Computed values

PBE0-D3(BJ) on r2SCAN+rVV10 geometries gives the reaction La-O + NH3 → La-NH2 + H-O of one molecule with one La-O bond in La$_2$Si$_2$O$_7$ in the amorphous state (mean over 3 typical bonds) (remark: barely checked against measurements; a learned potential made the glass; probably about 0.2 eV too low, to judge by coupled cluster on molecules; the search is unsure in glasses with a metal; at some sites the attacked bond doesn't fully break; a higher saddle may lie on the way; at some sites it includes a lasting rearrangement of the glass; at some sites a higher saddle may lie on the way) an energy of the activated complex relative to the free gas and the bare glass of 1.58 eV. rev-vdW-DF2 on r2SCAN+rVV10 geometries predicts that the reaction Si-N + HCl → Si-Cl + H-N of one molecule with one Si-N bond in Si$_4$O$_5$N$_2$ in the amorphous state (at one 1.71 Å bond picked as typical, with the attacked Si bonded to 1 O and 3 N, and the leaving N to 3 Si at angles of 113° and 119° to the bond) (remark: barely checked against measurements; a learned potential made the glass; probably about 0.2 eV too low, to judge by coupled cluster on molecules; the highest of 2 saddles; the attacked bond doesn't fully break) has an energy of the activated complex relative to the free gas and the bare glass of 1.39 eV and an E$_{TS}$ − E(lowest state of the molecule beside the bond) of 1.21 eV. PBE0-D3(BJ) on r2SCAN+rVV10 geometries gives the reaction Si-Si + HCl → Si-Cl + H-Si of one molecule with one Si-Si bond in amorphous SiO_x (x = 1.75) in a supercell of composition Si$_{40}$O$_{70}$ (at one 2.34 Å bond picked as typical, with the attacked Si bonded to 3 O and 1 Si, and the leaving Si to 3 O and 1 Si at angles of 102°, 115° and 120° to the bond) (remark: barely checked against measurements; the glass is a bond-switching model; other bonds change too; probably about 0.2 eV too low, to judge by coupled cluster on molecules; the highest of 2 saddles) an energy of the activated complex relative to the free gas and the bare glass of 1.52 eV and an E$_{TS}$ − E(lowest state of the molecule beside the bond) of 1.73 eV. r2SCAN+rVV10 predicts that the reaction Si-O + H2 → Si-H + H-O of one molecule with one Si-O bond in amorphous SiO_x (x = 1.5) in a supercell of composition Si$_{44}$O$_{66}$ (at one 1.6 Å bond picked as typical, with the attacked Si bonded to 4 O, and the leaving O to 2 Si at an angle of 156° to the bond) (remark: barely checked against measurements; the glass is a bond-switching model; probably about 0.2 eV too low, to judge by coupled cluster on molecules; the attacked bond doesn't fully break; a higher saddle may lie on the way) has an energy of the activated complex relative to the free gas and the bare glass of 2.53 eV and an E$_{TS}$ − E(lowest state of the molecule beside the bond) of 2.33 eV.